Simulation summary

r2SCAN+rVV10 predicts that thortveitite-type Zn2V2O7 has a ΔHf of -2.25 eV atom⁻¹.
DFT-r2SCAN predicts that NaCaPd6Ge (space group R3m) has a net magnetization of 0.00 μB/atom.
HSE06 with spin-orbit coupling predicts that Br6 K2 Sn1 (space group #162) has a calculated bandgap energy of 2.77 eV.
r2SCAN+rVV10 gives Ni5 Te6 Zr3 (space group #143) a calculated bandgap energy of 0.06 eV.
DFT-r2SCAN gives ZrFe4Be4Al4 (space group I4/mmm) a density of 4.74 g/cm^3, an energy above the convex hull of competing phases of 125 meV atom⁻¹, a crystal binding energy relative to isolated atoms of 4.36 eV atom⁻¹ and a density of states at the Fermi level of 0.36 per eV per atom.
DFT-r2SCAN predicts that Ce1 F6 Ra1 (space group #166) has a density of 5.69 g/cm^3, an energy above the convex hull of competing phases of 71 meV atom⁻¹ and a crystal binding energy relative to isolated atoms of 5.36 eV atom⁻¹.
r2SCAN+rVV10 predicts that Ba1 Pt1 Te2 (space group #63) has a density of 7.32 g/cm^3, a crystal binding energy relative to isolated atoms of 4.39 eV atom⁻¹ and a density of states at the Fermi level of 0.135 per eV per atom.
r2SCAN+D4 gives Cl4 H1 N1 (space group #11) a calculated bandgap energy of 2.65 eV.
DFT-r2SCAN predicts that Ca3 O6 U1 (space group #14) has a net magnetization of 0.00 μB/atom.
DFT-HSE06 predicts that LiBaTaS4 (space group I-4) has a calculated bandgap energy of 3.10 eV.
DFT-PBE predicts that Lu1 Pt1 Sn1 (space group #189) has a net magnetization of 0.00 μB/atom.
r2SCAN+rVV10 predicts that Ba1 Ra1 S4 Si1 (space group #62) has a mean atomic volume of 26.9 Å³/atom.
DFT-PBE gives B2 Os4 Re1 Ta1 W2 (space group #127) a mean atomic volume of 13.5 Å³/atom.
DFT-r2SCAN predicts that NaTi2VSe4 (space group C2/m) has a ΔHf of -1.22 eV atom⁻¹.
DFT-r2SCAN predicts that Lu3Co2In4 (space group P-6) has a largest local moment of 1.43 Bohr magnetons, a Js of 0.00 T, a magnitude of the spin polarisation P at the Fermi energy of 0.0 % and an E(lowest non-FM order) − E(FM) of -24 meV per magnetic atom.
r2SCAN+rVV10 gives Cu3 La3 Sb4 (space group #220) a net magnetization of 0.00 μB/atom.